With HISS, we obtain for rhombohedral InGaO₂(112̄0) (No. 166) (9.0 Å film) a calculated energy gap of 0.45 eV. Calculations on tetragonal In₂Sb₄O₈BrCl (No. 139) with HSE12 yield an energy at which optical absorption first reaches 10 per micrometre of 4.039 eV, a reflectance R at λ = 589 nm of 16.63 %, a refractive index at 589 nm of 2.377, a k at 589 nm of 0.000, a refractive index at 193 nm of 3.036 and a k at 193 nm of 1.534. With HSE06, we obtain for a substitutional nitrogen impurity at the oxygen site (NO) (1-fold site) in triclinic Sn₃PO₄F₃ (No. 1) (1 in 12) a substitution energy of 4.47 eV. With r2SCAN+D4, we obtain for a (100) slab of ferruccite (sodium borofluoride) (No. 63) (3.4 Å film) (remark: doubtful: it includes the strain energy of another functional's geometry) a specific surface energy of 0.23 J/m2. With r2SCAN, we obtain for a substitutional chromium impurity at the silicon site (CrSi) (site 2 of 3) in HP2-silicon(IV) sulfide (No. 14) (1 in 12) (remark: doubtful: it includes the strain energy of another functional's geometry) a substitution energy of 0.96 eV. Calculations on a neutral palladium monovacancy (VPd) in cubic MgRhPdGa (No. 216) (32-atom cell) with OFR2 yield a density of states within about 0.4 eV of the Fermi energy of 0.358 states/eV per atom. With PET-OMat-S (machine-learned potential), we obtain for Y substituting for U in UCuSb (P63/mmc) (1 in 12) a substitution energy of -0.84 eV. With HSEsol, we obtain for tetragonal CaPdAgSi₂(100) (No. 119) (8.4 Å film) (remark: doubtful: it includes the strain energy of another functional's geometry) a specific surface energy of 1.19 J/m2. With r2SCAN, we obtain for a substitutional gallium impurity at the indium site (GaIn) in tetragonal Ni₉InSb₂ (No. 123) (1 in 4) a substitution energy of -0.71 eV. With r2SCAN, we obtain for Cr substituting for Mo (site 1 of 2) in TaW4Mo3 (Pmmm) (1 in 12) a lattice parameter a of 3.162 Å, a length of lattice vector b of 4.483 Å, a c-axis length of 8.974 Å, a mean distance between the dopant and its 8 nearest neighbours of 2.699 Å and a relative change in mean atomic volume of -0.737 %. With SOGGA, we obtain for a substitutional indium impurity at the zinc site (InZn) in tetragonal MnNi₆Zn (No. 123) (1 in 4) a density of states within about 0.4 eV of the Fermi energy of 1.180 states/eV per atom, a spin polarisation in the vicinity of the Fermi level of -4.49 %, a total spin moment m_s of the cell of 21.28 μ_B and a maximum local spin moment of 3.059 μ_B. With HSE06, we obtain for the (10-10) surface of La3RhPt2Sn3 (P-62m) (13.1 Å film) (remark: doubtful: it includes the strain energy of another functional's geometry) a specific surface energy of 1.16 J/m2.